* elementary step CH3CO* + * → CH3C* + O* on Rh(111): rev-vdW-DF2 (remark: this method missed its lab check) E_a from the adsorbed reactant 1.30 eV
* amorphous MoO3 with an OH density of 4.1 nm⁻², as a model of native Mo oxide, reaction HfCp(NMe2)3 → Hf(C5H5)(NMe2)2* + NMe2* (HfCp(NMe2)3 = (cyclopentadienyl)tris(dimethylamido)hafnium), 1.46 nm² supercell: r²SCAN+rVV10 (remark: one patch of a glass that a learned potential made) Bader atomic charge of the O atom taking part in the reaction, at the transition state -1.02 e, Bader atomic charge of the Mo atom taking part in the reaction, at the transition state 2.70 e, Bader atomic charge of the Hf atom taking part in the reaction, at the transition state 2.39 e, Bader atomic charge of the N atom taking part in the reaction, at the transition state -1.16 e
* a-Ta2O5, one H2 molecule, at one cell's limiting aperture, a ring window of 5 Ta and 5 O atoms, centered 1.48 Å from the closest atom of the undeformed glass, nearest contact H–O 2.12 Å: PBE0-D3(BJ) on r²SCAN+rVV10 geometries (remark: not checked against measurements; a learned potential made the glass) activation energy of permeability (peak of the lowest-barrier path across the glass, gas-phase reference) 0.95 eV, E_a for diffusion (highest transition state on the easiest route through the glass vs. the most stable site) 1.04 eV
* gaseous FeO(OH)2, name: dihydroxooxoiron: ωB97M-V//ωB97X-D3(BJ) (remark: not checked against measurements) vertical EA 2.35 eV
* Ni(CH3N(CH3)CH2CHN(CH3)CH3) adsorbed on Si-terminated NiSi2(111): rev-vdW-DF2 Bader charge on the adsorbate (net) -0.68 e, work function change upon adsorption at one adsorbate per 1.15 nm² -1.63 eV, highest adsorbate normal-mode frequency (harmonic approximation) 3038 cm-1
* alpha-SnO (P4/nmm), Pt on Sn's site, in the growth that favours it most, with chemical potentials relative to the elements of -1.37 eV for Pt and 0 eV for Sn: r²SCAN+rVV10 with HSE06 band edges (remark: an unsure finite-size correction; not checked against measurements) formation energy E_f of the defect with charge 0 for a Fermi level at the top of the valence band 4.30 eV, formation energy with the Fermi level at midgap 4.30 eV
* (111)-oriented bixbyite-phase In2O3 with HCl adsorbed on its previously bare surface at an areal density of 0.6 nm⁻², 1.78 nm² surface cell: rev-vdW-DF2//r²SCAN+rVV10 shift of the vacuum level from the unmodified surface, relative to the potential deep in the slab -0.04 eV
* S in place of one Si atom in the top plane of the Si-terminated MnP-type RhSi(011) surface, indexed with b < a < c: rev-vdW-DF2 S height above the topmost atoms of the clean surface 0.31 Å, displacement Δr of S from its nominal lattice site 0.31 Å, distance between S and the closest Rh atom 2.45 Å, distance between S and the closest Si atom 2.64 Å, net charge on sulfur (Bader partitioning) -0.44 e, maximum host-atom displacement 0.07 Å
* an α-In2Se3-type monolayer of Ga2S3, in a form that is polar, but stacked as AbBaC, on its own relaxed lattice: r²SCAN (remark: not checked against measurements) total energy referenced to the polar state 5.03 meV per 5-atom cell
* elementary step O2* → 2O* on Ir(111) with an O precoverage of 5.8 × 10¹⁴ atoms/cm², surface cell area 1.03 nm²: optB88-vdW//rev-vdW-DF2 (remark: the same calculation in rev-vdW-DF2 missed its lab check on clean surfaces' barriers) E_a from the adsorbed reactant 0.19 eV, activation barrier for the back reaction starting from separately adsorbed products 1.97 eV, ΔE_TS relative to the clean surface (gas-phase reference for both) 0.35 eV
* one added water molecule (whole or as two hydroxyls) in amorphous In-Zn oxide (In:Zn = 1:2), at a site beside a void where it rests at charge 0 as two hydroxyls, with O bonded to In at 2.12 Å, In at 2.20 Å, and O bonded to Zn at 1.99 Å, In at 2.25 Å, In at 2.33 Å: HISS (remark: a learned potential made the glass; not checked against measurements, and a related check on crystals missed; one site in one model) E_2OH − E_molecule -0.16 eV
* IGZO (InGaZnO4) (P2/m), gallium–oxygen divacancy (V_Ga–V_O), Ga and Zn ordered in rows, charge 0, spin 1/2, on the O site with 2 Ga and 2 Zn at a mean 1.99 Å, about C1 symmetry, nucleus: Ga with 5 O at 1.87 to 2.17 Å, 1.88 Å from the atom with the most spin: DD-PBE0 on HSE06 geometries (remark: the sign means little, as η is near 1) ⁶⁹Ga quadrupole coupling constant 6.66 MHz
* (111) interface with fcc Cu below and fcc Rh above, energetically best of 3 small realizations, bottom/top, coincidence cell of 13:12 surface cells, strained by ≤ 1.1%, close-packed directions 16° apart, ≈50% of atoms swapped at random between the two planes in contact: r²SCAN + Landauer transport (remark: this method missed its lab check on sharp joins of pure metals; the mixing is imposed, and needn't be stable; it has moments that may be an artifact) resistance-area product 0.702 fΩ m², mean probability of electron backscattering into the lower Cu for incidence from that side 34.6 %, ⟨R⟩ for electrons impinging from the top Rh lead 67.6 %, area-normalized Landauer conductance 0.7278 ×10¹⁵ S/m²
* anatase TiO2 supercell of 16 formula units with 2 Ti replaced by Lu and 1 O vacancy, most favorable arrangement found, cell and ions relaxed, space group Pm, axes referred to ideal anatase, a ≤ b: LDA (remark: the same calculation in r2SCAN+rVV10 missed its lab check; functionals disagree on whether it's polar; the cell is polar, so this may be a frozen ferroelectric's response) wavenumber of the soft transverse optical phonon polarised along a 48 cm-1, b-axis soft-mode frequency 43 cm-1, soft-mode frequency along the c axis 319 cm-1, fractional soft-mode contribution to ε_ion along a 0.25, soft-mode fraction of the ionic dielectric constant along b 0.63, relative weight of the soft mode in the phonon part of the permittivity (E ∥ c) 0.13
* gaseous SO2⁺, doublet, cation of: sulfur dioxide: ωB97X-D3(BJ) zero point energy (ZPE) 0.183 eV
* α-quartz SiO2 (P3221), Hf on Si's site next to interstitial H, net spin 1 μB at charge 0 and 0 μB at charge -1, in a metastable form at charge -1: r²SCAN + one-dimensional multiphonon theory with HSE06 coupling (remark: one charge is never the lowest (negative U); one vibration describes it poorly; other routes probably dominate; depends on where the coupling is taken; such values missed their lab check badly, and real capture can be far faster) direct MPE hole capture cross section at 300 K (initial charge -1) 2.1e-18 cm²